First-principles data

When a freestanding hexagonal BN monolayer with one B atom replaced by Zn and one H atom adsorbed next to it is calculated with r2SCAN+rVV10 (remark: the conduction band edge is a weakly bound state; such values missed their lab check), the transition level below conduction band (+1/0) is 5.71 eV, the transition level below conduction band (0/-1) is 1.60 eV and the transition level below conduction band (-1/-2) is -0.28 eV.

When interstitial H in amorphous In2O3 (in cells of 150 atoms) (average over sites) is calculated with HSE06 (relaxed in HSE06) (remark: a learned potential made the glass; not checked against measurements; the RPA puts such levels lower in energy), the transition level below conduction band (+1/-1, counting only the hydride at -1) is -1.52 eV.

When interstitial O in amorphous InGaZnO4 of low density (5.24 g/cm³) (at a site where it rests at charge 0 as a peroxide ion, with O bonded to Ga at 1.89 Å, Zn at 2.11 Å, and O bonded to Ga at 1.93 Å, Zn at 2.18 Å) is calculated with HISS (remark: a learned potential made the glass; not checked against measurements, and a related check on crystals missed; a single hole may be bound too weakly; one site in one model; includes a lasting rearrangement of the glass; a lower form of another sort isn't counted), the transition level below conduction band (-1/-2) is 2.32 eV and the transition level above valence band (-1/-2) is 1.06 eV.

When F on O's site in amorphous Ga-Zn oxide (Ga:Zn = 5:1) (mean over 4 sites with 2 Ga + 1 Zn around the replaced O) is calculated with DFT-HSE06 (remark: a learned potential made the glass; not checked against measurements), the transition level below conduction band (+1/-1) is -0.12 eV.

When Cl on O's site in amorphous In-Zn oxide (In:Zn = 5:1) (at an O site originally bonded to In at 2.04 Å, In at 2.07 Å, In at 2.11 Å) is calculated with HISS (remark: a learned potential made the glass; not checked against measurements; one site in one model; one of its charges may have a lower form; it settled at another place or with other bonds), the transition level below conduction band (+1/-1) is -1.92 eV.

We ran DFT-HSE06 on H_i in a-In-Ga-Mg-O (In:Ga:Mg = 1:1:1) (average of all samples) (remark: a learned potential made the glass; not checked against measurements; the RPA puts such levels lower in energy) and found that its transition level below conduction band (+1/-1, between each charge's most stable site, counting only the hydride at -1) is -0.60 eV and its transition level below conduction band (+1/-1, between each charge's most stable site) is -0.19 eV.

We ran DFT-HSE06 on self-trapped holes (a peroxide at charge +2) in amorphous In-Ga oxide (In:Ga = 1:5) (average taken over sites lying at the VB edge EV) (remark: a learned potential made the glass; not checked against measurements, and a related check on crystals missed) and found that its transition level below conduction band (+2/0) is 2.11 eV and its transition level above valence band (+2/0) is 0.99 eV.

When oxygen vacancy in amorphous In–Ga–Zn–O (In:Ga:Zn = 1:3:2) (O coordination 2 Ga + 1 Zn, mean of 6 sites) is calculated with DFT-HSE06 (remark: a learned potential made the glass; not checked against measurements; the RPA puts such levels lower in energy), the transition level below conduction band (+2/0) is 0.43 eV.